Crystal, Space group, Case, Theory, Remark, Result
bilayer of GaSe-type GaInSe2 (Se-Ga-In-Se from the bottom) on SnSe2 sliding from AbC AbbA to AbC BccB stacking, -, "sites labeled bottom to top, uppercase for anions and lowercase for cations, strained to the same lattice parameter", optB86b-vdW, not checked against measurements; sensitive to the choice of valence shells, interlayer binding energy (in AbC AbbA stacking) 20.01 meV/Å²; sliding barrier (out of AbC AbbA stacking) 24.60 meV per unit cell; sliding barrier per area (out of AbC AbbA stacking) 1.905 meV/Å²; sliding barrier (out of AbC BccB stacking) 14.91 meV per unit cell; peak interlayer shear stress (out of AbC AbbA stacking) 403 MPa
amorphous In-Ga-Zn oxide (In:Ga:Zn = 1:1:2), -, "Ga atom (bonded to 4 O; 3.61 Å from the defect) at an O vacancy holding one H (charge -1; as H on metal; the missing O was bonded to 1 In and 3 Zn; nearest metals Zn at 1.7 Å, In at 1.8 Å, Zn at 2.2 Å, Zn at 2.5 Å and Zn at 3.5 Å)", r²SCAN, "not checked against measurements; a learned potential made the glass; it may ionize in a larger cell; metals trap two of the electrons, and in HSE06 such forms are almost never as stable as charge +1; without the cell's charged background, about 0.2 eV higher per unit of positive charge; with the core hole its sign may differ", initial-state Ga 1s binding-energy shift (relative to its element's mean in the defect-free film) -0.21 eV; initial-state Ga 1s binding-energy shift (relative to the same atom without the defect) -0.01 eV
diamond (C), -, "substitutional nickel atom (Ni_C), defect charge of +2", HSE06 (partly with r2SCAN force constants) + T-matrix, "not checked against measurements; from a small supercell, whose images affect the defect strongly", "lowest resonant phonon-scattering frequency (sharp or broad, from the scattering phase shifts) 6.9 THz"
amorphous gallium zinc oxide with an atomic Ga:Zn ratio of 1:2, -, "O atom (bonded to 1 Ga and 2 Zn; 2.45 Å from the defect) at interstitial H (charge -1; as a hydroxyl; nearest metals Zn at 2.2 Å, Zn at 2.4 Å, Zn at 2.4 Å, Zn at 2.4 Å and Zn at 2.7 Å)", r²SCAN, "not checked against measurements; a learned potential made the glass; metals trap two of the electrons, and in HSE06 such forms are almost never as stable as charge +1; includes a lasting rearrangement of the glass; without the cell's charged background, about 0.2 eV higher per unit of positive charge; with the core hole its sign may differ", initial-state O 1s binding-energy shift (relative to its element's mean in the defect-free film) -0.17 eV; initial-state O 1s binding-energy shift (relative to the same atom without the defect) 0.21 eV
zincblende GaP, -, "oxygen–tellurium complex (O_P–Te_P), q = +1, S = 1/2, approximately C1 symmetry", PBEsol on HSE06 geometries, this charge is never the stable one, net spin on all the Ga atoms 0.57 electrons; net spin on all the O atoms 0.10 electrons; net spin on all the P atoms 0.32 electrons; net spin on all the Te atoms 0.01 electrons
adsorbed SiHI2 on Me-amd-precovered (3.2 nm⁻²) Co/Si-terminated CoSi(100), -, "1.56 nm² cell, Me-amd: N,N'-dimethylacetamidinate", rev-vdW-DF2, the layer has a lower arrangement that the search missed, shortest bond from adsorbate Si to surface Co 2.20 Å; longest I-Si bond length within the adsorbate 2.70 Å; Si-H bond length within the adsorbate 1.50 Å
MoP, "P-6m2, no. 187", "interstitial fluorine atom (F_i), lowest-energy site, F coordinated by 3 Mo and 6 P, relative to gas-phase F2", RPBE on rescaled r2SCAN geometries, not checked against measurements, solution energy (without zero-point energy) 1.37 eV; solution energy (with zero-point energy from r2SCAN) 1.42 eV
t-HfO2, -, bromine incorporated on the oxygen sublattice (Br_O), HSE, this charge state isn't settled, "distance from the Br atom to its nearest neighbour, O (charge +7) 1.71 Å; displacement of the Br atom from the lattice site (charge +7) 0.32 Å"